Simulation summary

r²SCAN+U predicts that VLiF5 (C2/c, No. 15) has a crystallographic density Dx of 2.97 g cm⁻³ and a decomposition energy ΔEd (compound minus competing phases) of 14 meV per atom.
r2SCAN gives La2CoAgSb4 (P4/nmm) a crystallographic density Dx of 7.50 g cm⁻³, a decomposition energy ΔEd (compound minus competing phases) of 45 meV per atom, a cohesion energy of 3.99 eV per atom and a total DOS at the Fermi energy of 0.36 per eV per atom.
r²SCAN+rVV10 gives RbScF4 (Cmc21) a crystallographic density Dx of 3.40 g cm⁻³, a decomposition energy ΔEd (compound minus competing phases) of 29 meV per atom and a cohesion energy of 5.35 eV per atom.
r2SCAN gives MnRbN2 (Fd-3m, No. 227) a crystallographic density Dx of 4.45 g cm⁻³, a decomposition energy ΔEd (compound minus competing phases) of 21 meV per atom, a cohesion energy of 3.73 eV per atom and a total DOS at the Fermi energy of 0.43 per eV per atom.
r2SCAN gives ordered K0.5Li0.5MgBi (P-3m1, No. 164) a crystallographic density Dx of 4.80 g cm⁻³, a decomposition energy ΔEd (compound minus competing phases) of 44 meV per atom and a cohesion energy of 2.28 eV per atom.
r2SCAN predicts that Mg4Li5SiAs3 (P-42m, No. 111) has a crystallographic density Dx of 2.64 g cm⁻³ and a cohesion energy of 2.83 eV per atom.
r2SCAN predicts that Be3EuO4 (P-62c, No. 190) has a crystallographic density Dx of 5.00 g cm⁻³, a decomposition energy ΔEd (compound minus competing phases) of 25 meV per atom and a cohesion energy of 6.08 eV per atom.
r²SCAN+D4 predicts that AsF3 (R3m, No. 160) has a crystallographic density Dx of 3.31 g cm⁻³.